Crystal & Space group & Method & Remark & Energy of mixing from MgAg2GeO4 and MgCu2GeO4 in the I-4 structure [meV/atom] \\
\hline
AgCuMgGeO4 & I-4, no. 82 & r²SCAN & doubtful: the cell and its end members may not have kept one structure & 9.101 \\